DFT results

GGA-PBEsol predicts that Co at the Ir/SiO2 coincidence phase boundary, (111) plane of Ir against the O-terminated (0001) plane of α-quartz SiO2 (one solute atom per 0.83 nm², matched at 13:4 surface cells, rotated by 13.9°, SiO2 strained by -0.4% and -0.4%) (remark: not checked against measurements; an idealized interface, with no sites tried inside the SiO2; the partner has distorted) has an E_seg,min (from a bulk Ir substitutional site, negative if bound) of -0.18 eV. HSE06 on r²SCAN geometries gives an O atom (bonded to 1 In and 2 Ga at 1.83 to 2.18 Å) in amorphous indium gallium oxide with an atomic In:Ga ratio of 1:5 (defect-free, quenched sample 2) (remark: such values missed their lab check; a learned potential made the glass) a ¹⁷O quadrupole coupling C_Q (eQV_zz/h) of 6.28 MHz. PBEsol on HSE06 geometries gives P_Si-P_Si in β-silicon nitride (charge +1, spin 1/2, about C1 symmetry) (remark: this charge is never the stable one) a net spin magnetization summed over all N sites of 0.44 electrons, a net spin magnetization summed over all P sites of 0.46 electrons and a net spin magnetization summed over all Si sites of 0.10 electrons. ωB97M-V//r²SCAN+rVV10 predicts that HCl on hydroxylated wurtzite ZnO (10-10) with 3.0 on-top OH, 3.0 bridging OH and 3.0 co-adsorbed H2O molecules per nm² (coverage 0.75 per nm², reacted: split into Cl (unbound) and H (on O), 1 Cl-H bond opened) (remark: not checked against measurements; other products may be lower) has a reactive adsorption energy from the gas (negative if exothermic) of -1.16 eV. RPBE//rev-vdW-DF2 predicts that NiCp adsorbed on Al/Ni-terminated NiAl(110) precovered with 0.6 Ni(Cp) per nm² (1.64 nm² cell) (remark: the same calculation in rev-vdW-DF2 missed its lab check on clean surfaces; the clean surface's cell may differ in width) has a change in adsorption energy relative to the clean surface (positive = weaker binding) of 0.07 eV. r²SCAN-D4//PBE0-D3(BJ) predicts that the gas-phase reaction Ga(allyl) → Ga + allyl (remark: not checked against measurements) has a BDE_298 of 214.6 kJ/mol. harmonic transition-state theory on rev-vdW-DF2 gives the reaction MoNCl3* + H* → MoNCl2* + HCl* on Mo/N-terminated β-Mo2N(001) (remark: this method missed its lab check on barriers; the program warned about an electronic state; only an estimate, as no saddle converged) a lg(kf/s⁻¹) at 200 °C, site-normalised, unit coverages of -11.0, a lg(kf/s⁻¹) at 300 °C, site-normalised, unit coverages of -6.7, a lg(kf/s⁻¹) at 400 °C, site-normalised, unit coverages of -3.6 and a log10 kb (s⁻¹ per site, unit coverages) at 300 °C of 10.9. HSE06 on r²SCAN+rVV10 geometries predicts that monoclinic Hf0.25Zr0.75O2 (P21/c) with uncompensated O vacancies on 1.56% of O sites (stress-free, one quasi-random Zr24Hf8O63 cell) (remark: not checked against measurements) has a calculated VBM–CBM gap (counting any defect levels) of 2.26 eV. HSE06-D3(BJ)//r²SCAN+rVV10 with a ωB97M-V cluster correction predicts that the etch step (*Si)2SiF2 + H2O(g) → (*Si)SiF2(OH) + *SiH (H2O breaking the Si-Si back bond; once the site has reacted with 1 F2) on (100) silicon with a 2×1 dimer reconstruction and every dimer atom singly F-terminated (1.18 nm² cell) (remark: r2SCAN+rVV10 missed its lab check on barriers) has a ΔE‡ relative to the adsorbed reactants of 1.09 eV, an ETS (relative to separated reactants) of 0.58 eV and an activation energy of the reverse reaction of 1.68 eV. r²SCAN ΔSCF gives the point defect As_Hf in monoclinic hafnia (P21/c) (charge +1, atom: O with 1 As at 1.81 Å and 2 Hf at 2.13 to 2.20 Å, 1.8 Å from the defect) (remark: such values missed their lab check) an O 1s core-level shift relative to the same site in the perfect crystal of 0.91 eV, an O 1s binding energy minus its site-averaged value in the defect-free lattice of 0.67 eV, an O 1s BE shift due to initial-state effects, relative to the same lattice site in the pristine bulk of 0.93 eV and a ΔEB(O 1s) due to final-state effects (vs. the same site in the pristine host) of -0.02 eV. r²SCAN predicts that a freestanding (100) thin film (t = 2.87 nm) of nickel disilicide (NiSi2) (Fm-3m) (21 atomic layers, both faces Si-terminated, 300 K, current along [011], by projection on atomic spheres) has a fraction of the ballistic conductance carried by layer 7 from the top (Si) of 2.7 %, a fraction of the ballistic conductance carried by layer 8 from the top (Ni) of 5.2 %, a fraction of the ballistic conductance carried by layer 9 from the top (Si) of 3.1 %, a fraction of the ballistic conductance carried by layer 10 from the top (Ni) of 6.0 % and a fraction of the ballistic conductance carried by layer 11 from the top (Si) of 3.2 %. transition-state theory on optB88-vdW//r²SCAN+rVV10 predicts that the reaction Ta(NtBu)(NMe2)3 → Ta(NMe2)3* + NtBu* (Ta(NtBu)(NMe2)3 = (tert-butylimido)tris(dimethylamido)tantalum) on clean W(110) (1.13 nm² cell, gas at 10 Pa) (remark: r2SCAN+rVV10 missed its lab check on sticking probabilities; crowded by its periodic images; with estimated vibrations) has a common logarithm of the net per-site reaction rate in s⁻¹ at 150 °C, competition from other reactions ignored of 3.4, a common logarithm of the net per-site reaction rate in s⁻¹ at 250 °C, competition from other reactions ignored of 4.0, a common logarithm of the net per-site reaction rate in s⁻¹ at 350 °C, competition from other reactions ignored of 4.0 and a common logarithm of the net per-site reaction rate in s⁻¹ at 450 °C, competition from other reactions ignored of 4.0. RPBE + harmonic transition-state theory on rescaled r²SCAN geometries and vibrations predicts that H interstitial migration in zirconium carbide (ZrC) (Fm-3m) (no tunneling) (remark: not checked against measurements; most of the impurity would be trapped at vacancies, so a measured diffusivity would be lower) has a log₁₀ D (D in m²/s) at 100 °C of -14.1, a log₁₀ D (D in m²/s) at 400 °C of -10.9, a log₁₀ D (D in m²/s) at 800 °C of -9.4, an Arrhenius activation energy Ea of diffusion at 400 °C of 0.54 eV and a log10 of the diffusion pre-exponential factor D0 (m²/s) at 400 °C of -6.9. r²SCAN gives the bcc Mo(110) / P-3m1 Pt2Al3(11-20) junction (listed from the bottom up, matched at 11:2 surface cells, strained by up to 0.6%, each crystal's close-packed rows turned from the last one's by 9°) (remark: an idealized interface) an interlayer distance, lower Mo to upper Pt2Al3 of 2.34 Å, a shortest Mo-Al distance between the lower Mo and the upper Pt2Al3 of 2.59 Å and a shortest Mo-Pt distance between the lower Mo and the upper Pt2Al3 of 2.65 Å. r²SCAN-D4/SMD//B3LYP-D4 predicts that the aqueous cleavage of the Si-F bond of Si(OSiH3)2(OH)-F (a cluster model of fluorinated SiO2) by water (3 further explicit waters, in pure water, an alternative to the lowest path found, associative path) (remark: this method missed its lab check) has a Gibbs energy of activation at 25 °C taken as the largest increase from the reactants or any preceding minimum of 63.5 kJ/mol. harmonic transition-state theory on r²SCAN+rVV10//rev-vdW-DF2 gives the conversion of acac* and O* into CH3C(O)CHC(CH2)O* and OH* over Ru(10-11) (acac: acetylacetonate) (remark: the same calculation in rev-vdW-DF2 missed its lab check on barriers) a lg(kf/s⁻¹) at 200 °C, site-normalised, unit coverages of 1.3, a lg(kf/s⁻¹) at 300 °C, site-normalised, unit coverages of 3.4, a lg(kf/s⁻¹) at 400 °C, site-normalised, unit coverages of 4.9 and a log10 kb (s⁻¹ per site, unit coverages) at 300 °C of 3.1. r²SCAN with HSE06 band edges predicts that the point defect Sb_Si in 4H-silicon carbide (on the 2b site with 4 C neighbours at a mean 1.89 Å, with the pure elements as reservoirs) (remark: not checked against measurements) has a formation energy with the Fermi level at midgap of 3.64 eV and a favoured charge state with the Fermi energy at the middle of the band gap of 1 e. LDA predicts that Ca/Hf co-substituted wurtzite AlN with cation-site fractions of 8.33% Ca and 8.33% Hf ((0001) film at +2% biaxial strain, one quasi-random Al40Ca4Hf4N48 cell) (remark: not checked against measurements) has a longitudinal sound velocity v33^D of 8.34 km s⁻¹. r²SCAN+rVV10 predicts that an isolated Sb atom on suspended single-layer h-BN containing a hexavacancy whose 6 edge atoms are each passivated by one H (at the transition state for passing through) has a distance from the sheet's mid-plane of 0.91 Å, a net atomic charge of Sb from Bader analysis of 0.33 e, a Hirshfeld atomic spin moment, Sb of 0.78 μB, a total magnetic moment of 1 μB, a shortest Sb–B interatomic distance of 2.31 Å and an energy cost of deforming the sheet of 2.70 eV. r²SCAN on r²SCAN+rVV10 geometries predicts that 2H-WSe2 (P63/mmc) substitutionally doped with tantalum to 5.0×10²⁰ cm⁻³ (3.12% of the tungsten sites) (bulk layered crystal, periodic array of neutral dopants, at the undoped r2SCAN+rVV10 lattice, no spin-orbit coupling) (remark: not checked against measurements) has an E_VBM − EF (pristine host, rigid bands, equal hole concentration) of 0.258 eV and a density of states at EF with the host bands unperturbed and EF shifted to give the same hole concentration of 4.2e+21 per eV per cm³. r²SCAN+rVV10 predicts that pseudomorphic Pd on Hf(0001) (2 monolayers) (remark: the slab's magnetism may be an artefact) has an E_vac − EF of 5.05 eV, a shortest distance between the first layer and substrate Hf atoms of 2.66 Å, a layer-resolved Hirshfeld spin moment per atom of the top layer, absolute value of 0.00 μB and a d-band center (εd) of the topmost layer relative to EF of -1.19 eV. transition-state theory on RPBE//r²SCAN+rVV10 predicts that the reaction H* + H* → H2(g) (recombinative desorption) at the two atoms of one dimer (Ge-H and Ge-H) on Ge(001) 2×1 surface without co-adsorbates (2.56 nm² cell) (remark: r2SCAN+rVV10 missed its lab check on barriers; a higher saddle may lie on the way; other bonds change too; the surface rearranged as it relaxed) has a common logarithm of the reaction rate constant over the barrier (s⁻¹) at T = 300 °C of -0.9, a common logarithm of the reaction rate constant over the barrier (s⁻¹) at T = 400 °C of 1.3 and a common logarithm of the reaction rate constant over the barrier (s⁻¹) at T = 500 °C of 2.9. HSE06-D3(BJ)//r²SCAN+rVV10 gives the reaction Al* + F* + SiBr4(g) → AlBr* + SiFBr3(g) at a top Al atom (originally bonded to 3 F and 3 O) on fluorinated α-Al2O3(0001) with 10.2×10¹⁴ F/cm² (in a rebuilt form of the surface, 1.37 nm² cell) (remark: not checked against measurements; the starting site has a lower form; the surface has many rebuilt forms, and lower ones may exist) a ΔE_uptake of the ligand of -0.35 eV. ωB97X-D3(BJ) gives gaseous W(CO)5(CNMe)⁺ (doublet, cation of: pentacarbonyl(methyl isocyanide)tungsten) a zero-point energy of 2.411 eV.